First-principles data

DFT-r2SCAN predicts that LaPd2Ga2 (P4/nmm) has a magnetization M of 0.00 μB per atom.
optB88-vdW predicts that Pb2In2Te3 (R-3m) has a magnetization M of 0.00 μB per atom.
DFT-r2SCAN gives CsNbS2 (P63/mmc, no. 194) a magnetization M of 0.00 μB per atom.
HSE06+D3 gives HgHCO3 (P-1, no. 2) a magnetization M of 0.00 μB per atom.
DFT-r2SCAN gives Cs2PoSe2 (Immm, no. 71) a magnetization M of 0.00 μB per atom.
DFT-r2SCAN predicts that HgPbP2 (I-42d, no. 122) has a magnetization M of 0.00 μB per atom.
r²SCAN+rVV10 gives HfSBr2 (Immm) a magnetization M of 0.00 μB per atom.
r²SCAN+rVV10 predicts that BaIn2Te4 (I422, no. 97) has a magnetization M of 0.00 μB per atom.
r²SCAN+rVV10 predicts that Cs3Ag3Sb2 (R-3m) has a magnetization M of 0.00 μB per atom.
DFT-HSE06 gives silver bismuth disulfide (R-3m, no. 166) a magnetization M of 0.00 μB per atom.
DFT-PBEsol predicts that Ti2MoTc (Fm-3m, no. 225) has a magnetization M of 0.00 μB per atom.
DFT-r2SCAN gives Li7NbTe2 (P4/nmm, no. 129) a magnetization M of 0.00 μB per atom.
r²SCAN+rVV10 gives SrSnSe2 (Pmn21, no. 31) a magnetization M of 0.00 μB per atom.
DFT-HSE06 gives kesterite-type Cu2ZnSiTe4 a magnetization M of 0.00 μB per atom.
r²SCAN+rVV10 gives Ra2SrI6 (P-3m1) a magnetization M of 0.00 μB per atom.
r²SCAN+rVV10 predicts that PbHg2I6 (P1, no. 1) has a magnetization M of 0.00 μB per atom.
r²SCAN+rVV10 gives CsAuO2 (Cmcm, no. 63) a magnetization M of 0.00 μB per atom.
DFT-r2SCAN gives Y3Ag3Sb4 (I-43d) a magnetization M of 0.00 μB per atom.
DFT-r2SCAN predicts that Pt3Sb2 (Ibam, no. 72) has a magnetization M of 0.00 μB per atom.
DFT-r2SCAN gives Co2Ni2CuBe2 (I4/mmm, no. 139) (remark: the magnetic order is undecided) a magnetization M of 0.47 μB per atom.
DFT-r2SCAN gives ScRh3B (Pm-3m) a magnetization M of 0.00 μB per atom.
DFT-r2SCAN predicts that Ca3SbN (P63/mmc, no. 194) has a magnetization M of 0.00 μB per atom.
DFT-r2SCAN gives Zr2Ga (I4/mcm, no. 140) a magnetization M of 0.00 μB per atom.
DFT-r2SCAN predicts that Y2PaC2H3 (R-3m, no. 166) has a magnetization M of 0.00 μB per atom.